Computed values

Q: What does r2SCAN give for a Pt3GaGe5(10-13) slab (space group P3m1)?
A: The surface energy is 0.8 J/m2.

Task: estimate the r2SCAN result for an AgCu2Se2(001) slab (space group P-421m).
Answer: surface energy 0.3 J/m2

Q: What does r2SCAN give for a Bi6SeO12(21-31) slab (space group R-3)?
A: The surface energy is 0.4 J/m2.

Q: What does r2SCAN give for a LiPO3NH3(21-31) slab (space group R3)?
A: The surface energy is 0.5 J/m2.

Task: estimate the r2SCAN result for a LuRhO3 perovskite(100) slab.
Answer: surface energy 1.9 J/m2

Task: estimate the r2SCAN result for a VFe4Co3(10-11) slab (space group R-3m).
Answer: surface energy 2.6 J/m2

Q: What does r2SCAN give for the (100) surface of Nb2Ni5Cu (space group P4/mmm) (no spin)?
A: The surface energy is 2.6 J/m2.

Task: estimate the r2SCAN result for a Sc2Co3Ge(11-22) slab (space group P63/mmc).
Answer: surface energy 2.0 J/m2

Task: estimate the r2SCAN result for a Sr3GeO(010) slab (space group Pnma) (remark: may be polar).
Answer: surface energy 0.9 J/m2

Q: What does r2SCAN give for a ScAl7O12(01-15) slab (space group R-3)?
A: The surface energy is 1.9 J/m2.

Task: estimate the r2SCAN+rVV10 result for a LiSbTe2(10-11) slab (space group P-3m1).
Answer: surface energy 0.3 J/m2

Q: What does r2SCAN give for a Ni9Si(151) slab (space group Cmmm)?
A: The surface energy is 2.0 J/m2.

Q: What does r2SCAN+D4 give for a Sc2SeSCl2(010) slab (space group P2/c)?
A: The surface energy is 0.1 J/m2.

Task: estimate the r2SCAN+rVV10 result for a Cd6ZnSb2Te4(111) slab (space group C2/c) (remark: may be polar).
Answer: surface energy 0.4 J/m2

Task: estimate the PBEsol result for a HfCd(041) slab (space group Cmcm).
Answer: surface energy 1.2 J/m2

Q: What does r2SCAN give for a Nb3GaSi5(10-11) slab (space group P3121)?
A: The surface energy is 2.2 J/m2.

Q: What does r2SCAN give for a Co2Rh(116) slab (space group I4/mmm)?
A: The surface energy is 2.6 J/m2.

Task: estimate the r2SCAN+U+rVV10 result for the (221) facet of copper(I) perrhenate (CuReO4) (space group P-43m).
Answer: surface energy 0.5 J/m2

Task: estimate the r2SCAN result for a Rb2SiBr4(11-1) slab (space group P21/m).
Answer: surface energy 0.1 J/m2

Task: estimate the r2SCAN result for a CaBi2O5(011) slab (space group Pbca) (remark: may be polar).
Answer: surface energy 0.8 J/m2

Q: What does r2SCAN give for a ZrIr(210) slab (space group Pnma)?
A: The surface energy is 1.8 J/m2.

Q: What does r2SCAN+rVV10 give for the (10-1) surface of Cs6Pb5InBr18 (space group P-1) (remark: perhaps lowered by a distortion)?
A: The surface energy is 0.3 J/m2.

Task: estimate the PBEsol result for the (010) surface of PdPtCdSn (space group Cmcm).
Answer: surface energy 0.9 J/m2

Q: What does r2SCAN give for a Nd5NSe4(10-17) slab (space group R-3m) (remark: perhaps lowered by a distortion)?
A: The surface energy is 0.6 J/m2.

Q: What does r2SCAN give for the (114) surface of CuAu7 (space group I4/mmm)?
A: The surface energy is 0.9 J/m2.

Task: estimate the r2SCAN result for a Li4Zn3S5(103) slab (space group I-4m2) (remark: may be polar).
Answer: surface energy 0.6 J/m2

Q: What does r2SCAN give for a Fe3Al3Si2(011) slab (space group P1)?
A: The surface energy is 1.8 J/m2.

Task: estimate the r2SCAN result for a Zr2InC(0001) slab (space group R-3m).
Answer: surface energy 1.7 J/m2

Q: What does r2SCAN+rVV10 give for the (0001) surface of Pt3Rh4Se13 (space group P-3)?
A: The surface energy is 0.4 J/m2.

Q: What does r2SCAN give for a MgSc8(SH)6Se2S8(100) slab (space group C2)?
A: The surface energy is 0.4 J/m2.

Q: What does r2SCAN give for a NdCo9Si4(110) slab (space group I4/mcm)?
A: The surface energy is 2.2 J/m2.

Q: What does r2SCAN give for a Mn2C(210) slab (space group Pnnm)?
A: The surface energy is 2.1 J/m2.